{"compound": "RhCl(PF3)2(ads) on B-precovered Rh(211) with an B areal density of 11.2 × 10^14 cm⁻²", "system": "slab cell with a surface area of 1.78 nm²", "method": "optB88-vdW//rev-vdW-DF2", "remark": "the same calculation in rev-vdW-DF2 missed its lab check on clean surfaces; the surface itself rearranges; a bond is so stretched that an adsorbate may be little more than its pieces; it may split as it lands; an adsorbed state may be short-lived; the clean surface was searched harder than the layer", "change in E_ads with respect to the pristine surface (positive = less strongly bound) [eV]": 0.21}
{"compound": "an extra Zn atom in amorphous Ru80P20", "system": "relaxed from the largest voids, mean over sites", "method": "DFT-r2SCAN", "remark": "this method missed its lab check; a learned potential made the glass; some hops end in hardly any well; single hops understate the barrier to diffusion", "smallest single-jump activation barrier [eV]": 1.28}
{"compound": "amorphous In-Ga-Zn oxide (In:Ga:Zn = 4:1:1)", "system": "In atom (neighbours O at 2.08, 2.12, 2.18, 2.23 and 2.62 Å; H at 1.84 Å; nearest metal In at 2.96 Å; 1.84 Å from the defect) at an O vacancy holding one H (charge +1; as H on metal; the missing O was bonded to 3 In; nearest metals In at 2.1 Å, In at 2.2 Å, In at 2.9 Å, In at 3.7 Å and In at 3.7 Å)", "method": "HSE06 on r2SCAN geometries", "remark": "such values missed their lab check, which had only other elements; a learned potential made the glass", "¹¹⁵In NMR quadrupolar coupling parameter C_Q [MHz]": -238, "electric field gradient asymmetry parameter": 0.19}
{"compound": "Al3V (vanadium trialuminide)", "space_group": "I4/mmm, tetragonal", "system": "O(i)-Vac(V) complex, D0_22 structure", "method": "DFT-r2SCAN", "remark": "not checked against measurements", "E_f − E_f,min for O sites, Al-rich limit bounded by zero native defect formation energy [eV]": 0.00, "E_f − E_f,min for O sites, V-rich limit bounded by zero native defect formation energy [eV]": 0.65, "ΔE_f relative to the most stable O site (midpoint chemical potentials) [eV]": 0.00}
{"compound": "diamond cubic Si", "space_group": "Fd-3m", "system": "Pt on Si's site next to interstitial Li, charge 0, Cs but nearly C3v symmetry, atom: the defect's Li, with 9 Si and 1 Pt as neighbours", "method": "DFT-r2SCAN", "remark": "the ground state's spin is unsure; may depend on the cell's size and k-points", "on-site force constant along the stiffest axis (all other atoms fixed) [eV/Å²]": 5.17, "on-site force constant along the intermediate principal axis (all other atoms fixed) [eV/Å²]": 4.27, "smallest eigenvalue of the on-site force-constant matrix with all other atoms held fixed [eV/Å²]": 4.09}
{"compound": "monoclinic HfO2(010) between W(110) electrodes with 5.6 more O per nm²", "system": "O atom (bonded to 1 W at 2.10 Å and 2 Hf at 2.13 to 2.17 Å; 2.5 Å from the defect's centre; 2.2 Å into the monoclinic HfO2(010) from the electrode's outer plane) at an O vacancy (3.9 Å into the monoclinic HfO2(010) from the electrode's outer plane) in a stack", "method": "r2SCAN ΔSCF", "remark": "atoms' shifts narrowly missed their lab check; one small model of the interface; includes a wider rearrangement of the stack; the shift's zero is unsure by a few tenths of an eV", "O 1s BE shift (zero at the mean line of defect-free monoclinic HfO2(010), 3–5.5 Å from the metal) [eV]": -1.00}
{"compound": "bare Al(111)", "system": "ordered monolayer of the thiol C12H10S (R-SH → RS* + ½ H2, R = biphenyl-4-yl), 4.84 molecules per nm², 2 per cell", "method": "BEEF-vdW on rev-vdW-DF2 geometries", "remark": "not checked against measurements; a thicker slab binds a little more weakly", "SAM formation energy per molecule vs the unfunctionalized surface and gas-phase precursor (negative if exothermic) [eV]": -1.13}
{"compound": "Ni3Si (trinickel silicide)", "space_group": "Pm-3m, cubic", "system": "Br(i) center, host Si forced off its site and replaced there by Br, exposed to 1 bar Br2 gas, compound formation suppressed", "method": "r2SCAN+rVV10 on rescaled r2SCAN geometries", "remark": "not checked against measurements; the small cell strains the interstitial, raising its energy", "base-10 logarithm of the solid solubility of bromine at 100 °C in atoms per matrix atom": -108.4, "base-10 logarithm of the solid solubility of bromine at 400 °C in atoms per matrix atom": -61.7, "base-10 logarithm of the solid solubility of bromine at 800 °C in atoms per matrix atom": -40.0}
{"compound": "theta-aluminum oxide", "system": "V(Al) center, Al site with 4 O ligands, mean bond length 1.77 Å, net spin moment 3 μB when the charge is 0 and 2 μB when it is -1", "method": "HISS", "remark": "the spin is unsure; such barriers missed their lab check, and real ones can be far lower", "Marcus-theory energy barrier to hole capture, initial charge -1 [eV]": 0.00}
{"compound": "amorphous ternary oxide containing indium and zinc in a mole ratio of 2 to 1", "system": "In atom (bonded to 6 O; 2.48 Å from the defect) at interstitial H (charge -1; as a hydroxyl; nearest metals In at 2.5 Å, Zn at 2.5 Å, In at 2.6 Å, In at 2.7 Å and In at 3.0 Å)", "method": "HSE06 on r2SCAN geometries", "remark": "such values missed their lab check, which had only other elements; a learned potential made the glass; it may ionize in a larger cell; metals trap two of the electrons, and in HSE06 such forms are almost never as stable as charge +1", "¹¹⁵In NMR quadrupolar coupling parameter C_Q [MHz]": 234}
{"compound": "gas-phase dissociative ionization e⁻ + SnF(hmds) → Sn(hmds)⁺ + F + 2 e⁻", "system": "hmds: bis(trimethylsilyl)amido", "method": "r2SCAN-D4//ωB97X-D3(BJ)", "remark": "not checked against measurements", "reaction threshold energy from thermochemistry at 0 K [eV]": 11.02}
{"compound": "gas-phase TiHI3 + AlH3 ligand-exchange product complex before dissociation into TiH2I2 and AlH2I", "system": "spin-zero state", "method": "ωB97X-D3(BJ)", "r_Ti–I (bond cleaved in the reaction) [Å]": 2.81, "Ti-I Mayer bond order (bond broken by the reaction)": 0.58, "r_Al–H (bond cleaved in the reaction) [Å]": 2.85, "Al-H Mayer bond order (bond broken by the reaction)": 0.03, "r(Ti–H) for the bond made in the reaction [Å]": 1.64, "Mayer bond order of the new Ti–H bond made by the reaction": 0.94}